Calculated properties

Q: What does a search for surface states (r2SCAN) give for orthorhombic AlGaO$_3$ in Pna2$_1$, no. 33 (remark: may differ on a face or cut of like energy; a learned potential puts a cut that couldn't be used 0.25 J/m² lower)?
A: The theoretical extent of unoccupied surface states into the band gap is 0.29 eV, the theoretical extension of filled surface states into the gap from the valence band edge is 0.90 eV and the theoretical combined extension of occupied and unoccupied surface states into the gap is 1.18 eV.

Task: estimate the a search for surface states (r2SCAN) result for trigonal ZnMg$_2$As$_2$ in P3m1, no. 156 (remark: a learned potential puts a cut that couldn't be used 0.22 J/m² lower).
Answer: theoretical extent of unoccupied surface states into the band gap 0.12 eV, theoretical extension of filled surface states into the gap from the valence band edge 0.00 eV and theoretical combined extension of occupied and unoccupied surface states into the gap 0.12 eV

Task: estimate the a search for surface states (r2SCAN) result for TmAgS2 in I41md (remark: a learned potential puts a cut that couldn't be used 0.08 J/m² lower; 4f levels left out).
Answer: theoretical extent of unoccupied surface states into the band gap 0.05 eV, theoretical extension of filled surface states into the gap from the valence band edge 0.00 eV and theoretical combined extension of occupied and unoccupied surface states into the gap 0.05 eV

Task: estimate the a search for surface states (r2SCAN+rVV10) result for triclinic Ga$_4$Cu$_3$AgSe$_8$ in P1, no. 1 (remark: may differ on a face or cut of like energy).
Answer: theoretical extent of unoccupied surface states into the band gap 0.00 eV, theoretical extension of filled surface states into the gap from the valence band edge 0.00 eV and theoretical combined extension of occupied and unoccupied surface states into the gap 0.00 eV

Task: estimate the a search for surface states (r2SCAN) result for CuCdAlTe3 in Cm.
Answer: theoretical extent of unoccupied surface states into the band gap 0.00 eV, theoretical extension of filled surface states into the gap from the valence band edge 0.00 eV and theoretical combined extension of occupied and unoccupied surface states into the gap 0.00 eV

Task: estimate the a search for surface states (r2SCAN+rVV10) result for Mg3Cd2Se5 in I-4m2 (remark: may differ on a face or cut of like energy).
Answer: theoretical extent of unoccupied surface states into the band gap 0.00 eV, theoretical extension of filled surface states into the gap from the valence band edge 0.11 eV and theoretical combined extension of occupied and unoccupied surface states into the gap 0.11 eV

Task: estimate the a search for surface states (r2SCAN) result for bytízite (Cu$_3$SbSe$_3$) (remark: may differ on a face or cut of like energy).
Answer: theoretical extent of unoccupied surface states into the band gap 0.03 eV, theoretical extension of filled surface states into the gap from the valence band edge 0.00 eV and theoretical combined extension of occupied and unoccupied surface states into the gap 0.03 eV

Task: estimate the a search for surface states (r2SCAN) result for orthorhombic BaO$_3$ in Aea2, no. 41 (remark: may differ on a face or cut of like energy).
Answer: theoretical extent of unoccupied surface states into the band gap 0.00 eV, theoretical extension of filled surface states into the gap from the valence band edge 0.14 eV and theoretical combined extension of occupied and unoccupied surface states into the gap 0.14 eV

Task: estimate the a search for surface states (r2SCAN) result for MgHf2O5 in Cmcm.
Answer: theoretical extent of unoccupied surface states into the band gap 0.17 eV, theoretical extension of filled surface states into the gap from the valence band edge 0.28 eV and theoretical combined extension of occupied and unoccupied surface states into the gap 0.46 eV

Task: estimate the a search for surface states (r2SCAN) result for rhombohedral CaCN$_2$ in R$\bar{3}$m, no. 166.
Answer: theoretical extent of unoccupied surface states into the band gap 0.09 eV, theoretical extension of filled surface states into the gap from the valence band edge 0.06 eV and theoretical combined extension of occupied and unoccupied surface states into the gap 0.15 eV

Q: What does a search for surface states (r2SCAN+rVV10) give for cubic ordered Cd$_{0.25}$Zn$_{0.75}$Se in P$\bar{4}$3m, no. 215?
A: The theoretical extent of unoccupied surface states into the band gap is 0.00 eV, the theoretical extension of filled surface states into the gap from the valence band edge is 0.03 eV and the theoretical combined extension of occupied and unoccupied surface states into the gap is 0.03 eV.

Q: What does a search for surface states (r2SCAN) give for orthorhombic MoCa$_3$N$_4$ in Pmn2$_1$, no. 31 (remark: may differ on a face or cut of like energy)?
A: The theoretical extent of unoccupied surface states into the band gap is 0.73 eV, the theoretical extension of filled surface states into the gap from the valence band edge is 0.39 eV and the theoretical combined extension of occupied and unoccupied surface states into the gap is 1.12 eV.

Q: What does a search for surface states (r2SCAN) give for orthorhombic Ti$_2$CdO$_5$ in Cmcm, no. 63 (remark: may differ on a face or cut of like energy)?
A: The theoretical extent of unoccupied surface states into the band gap is 0.32 eV, the theoretical extension of filled surface states into the gap from the valence band edge is 0.00 eV and the theoretical combined extension of occupied and unoccupied surface states into the gap is 0.32 eV.

Q: What does a search for surface states (r2SCAN+rVV10) give for Ag2HgGeTe3S in Cm (remark: may differ on a face or cut of like energy; a learned potential puts a cut that couldn't be used 0.10 J/m² lower; a narrow gap among heavy atoms, without spin-orbit coupling)?
A: The theoretical extent of unoccupied surface states into the band gap is 0.00 eV, the theoretical extension of filled surface states into the gap from the valence band edge is 0.00 eV and the theoretical combined extension of occupied and unoccupied surface states into the gap is 0.00 eV.

Q: What does a search for surface states (r2SCAN) give for monoclinic Ga$_2$Si$_2$O$_7$ in P2$_1$/c, no. 14?
A: The theoretical extent of unoccupied surface states into the band gap is 0.08 eV, the theoretical extension of filled surface states into the gap from the valence band edge is 0.66 eV and the theoretical combined extension of occupied and unoccupied surface states into the gap is 0.74 eV.

Task: estimate the a search for surface states (r2SCAN+rVV10) result for monoclinic InCdAgSe$_3$ in Cm, no. 8 (remark: may differ on a face or cut of like energy).
Answer: theoretical extent of unoccupied surface states into the band gap 0.00 eV, theoretical extension of filled surface states into the gap from the valence band edge 0.00 eV and theoretical combined extension of occupied and unoccupied surface states into the gap 0.00 eV

Q: What does a search for surface states (r2SCAN+rVV10) give for tetragonal MgTl$_2$SiSe$_4$ in I$\bar{4}$2m, no. 121?
A: The theoretical extent of unoccupied surface states into the band gap is 0.00 eV, the theoretical extension of filled surface states into the gap from the valence band edge is 0.00 eV and the theoretical combined extension of occupied and unoccupied surface states into the gap is 0.00 eV.

Task: estimate the a search for surface states (r2SCAN+rVV10) result for tetragonal SnGa$_4$Sb$_2$Se in I$\bar{4}$2m, no. 121 (remark: may differ on a face or cut of like energy; a narrow gap among heavy atoms, without spin-orbit coupling).
Answer: theoretical extent of unoccupied surface states into the band gap 0.00 eV, theoretical extension of filled surface states into the gap from the valence band edge 0.00 eV and theoretical combined extension of occupied and unoccupied surface states into the gap 0.00 eV

Task: estimate the a search for surface states (r2SCAN+rVV10) result for Ba3Ag2S4 in C2/m (remark: may differ on a face or cut of like energy).
Answer: theoretical extent of unoccupied surface states into the band gap 0.00 eV, theoretical extension of filled surface states into the gap from the valence band edge 0.41 eV and theoretical combined extension of occupied and unoccupied surface states into the gap 0.41 eV

Q: What does a search for surface states (r2SCAN+rVV10) give for chalcopyrite AlAgTe$_2$ (remark: may differ on a face or cut of like energy)?
A: The theoretical extent of unoccupied surface states into the band gap is 0.03 eV, the theoretical extension of filled surface states into the gap from the valence band edge is 0.00 eV and the theoretical combined extension of occupied and unoccupied surface states into the gap is 0.03 eV.

Task: estimate the a search for surface states (r2SCAN) result for orthorhombic AlYN$_2$ in Pna2$_1$, no. 33 (remark: may differ on a face or cut of like energy).
Answer: theoretical extent of unoccupied surface states into the band gap 0.20 eV, theoretical extension of filled surface states into the gap from the valence band edge 0.04 eV and theoretical combined extension of occupied and unoccupied surface states into the gap 0.24 eV

Task: estimate the a search for surface states (r2SCAN) result for cubic AlAcO$_3$ in Pm$\bar{3}$m, no. 221 (remark: may differ on a face or cut of like energy).
Answer: theoretical extent of unoccupied surface states into the band gap 0.00 eV, theoretical extension of filled surface states into the gap from the valence band edge 0.12 eV and theoretical combined extension of occupied and unoccupied surface states into the gap 0.12 eV

Task: estimate the a search for surface states (r2SCAN) result for CuMg2AlSe4 in I-42m (remark: may differ on a face or cut of like energy).
Answer: theoretical extent of unoccupied surface states into the band gap 0.00 eV, theoretical extension of filled surface states into the gap from the valence band edge 0.01 eV and theoretical combined extension of occupied and unoccupied surface states into the gap 0.01 eV

Task: estimate the a search for surface states (r2SCAN) result for triclinic Bi$_3$SbO$_7$ in P$\bar{1}$, no. 2.
Answer: theoretical extent of unoccupied surface states into the band gap 0.03 eV, theoretical extension of filled surface states into the gap from the valence band edge 0.00 eV and theoretical combined extension of occupied and unoccupied surface states into the gap 0.03 eV

Q: What does a search for surface states (r2SCAN+rVV10) give for orthorhombic Ag$_2$SrGeS$_4$ in I222, no. 23?
A: The theoretical extent of unoccupied surface states into the band gap is 0.00 eV, the theoretical extension of filled surface states into the gap from the valence band edge is 0.00 eV and the theoretical combined extension of occupied and unoccupied surface states into the gap is 0.00 eV.

Q: What does a search for surface states (r2SCAN) give for orthorhombic Tm$_2$SrO$_4$ in Pnma, no. 62 (remark: 4f levels left out)?
A: The theoretical extent of unoccupied surface states into the band gap is 0.61 eV, the theoretical extension of filled surface states into the gap from the valence band edge is 0.29 eV and the theoretical combined extension of occupied and unoccupied surface states into the gap is 0.91 eV.

Task: estimate the a search for surface states (r2SCAN+rVV10) result for orthorhombic AlSbTe in Pnma, no. 62 (remark: may differ on a face or cut of like energy).
Answer: theoretical extent of unoccupied surface states into the band gap 0.42 eV, theoretical extension of filled surface states into the gap from the valence band edge 0.23 eV and theoretical combined extension of occupied and unoccupied surface states into the gap 0.65 eV

Q: What does a search for surface states (r2SCAN) give for trigonal Mg$_2$SrAs$_2$ in P$\bar{3}$m1, no. 164?
A: The theoretical extent of unoccupied surface states into the band gap is 0.00 eV, the theoretical extension of filled surface states into the gap from the valence band edge is 0.00 eV and the theoretical combined extension of occupied and unoccupied surface states into the gap is 0.00 eV.

Task: estimate the a search for surface states (r2SCAN) result for tetragonal CuBaSeF in P4/nmm, no. 129 (remark: may differ on a face or cut of like energy).
Answer: theoretical extent of unoccupied surface states into the band gap 0.00 eV, theoretical extension of filled surface states into the gap from the valence band edge 0.22 eV and theoretical combined extension of occupied and unoccupied surface states into the gap 0.22 eV

Task: estimate the a search for surface states (r2SCAN+rVV10) result for cubic ordered In$_{0.75}$Al$_{0.25}$P in P$\bar{4}$3m, no. 215.
Answer: theoretical extent of unoccupied surface states into the band gap 0.21 eV, theoretical extension of filled surface states into the gap from the valence band edge 0.01 eV and theoretical combined extension of occupied and unoccupied surface states into the gap 0.22 eV

Q: What does a search for surface states (r2SCAN) give for Ag2BeSnS4 in I-42m (remark: may differ on a face or cut of like energy)?
A: The theoretical extent of unoccupied surface states into the band gap is 0.00 eV, the theoretical extension of filled surface states into the gap from the valence band edge is 0.00 eV and the theoretical combined extension of occupied and unoccupied surface states into the gap is 0.00 eV.

Q: What does a search for surface states (r2SCAN+rVV10) give for monoclinic ordered AgInTe$_{1.5}$S$_{0.5}$ in C2, no. 5 (remark: may differ on a face or cut of like energy)?
A: The theoretical extent of unoccupied surface states into the band gap is 0.00 eV, the theoretical extension of filled surface states into the gap from the valence band edge is 0.00 eV and the theoretical combined extension of occupied and unoccupied surface states into the gap is 0.00 eV.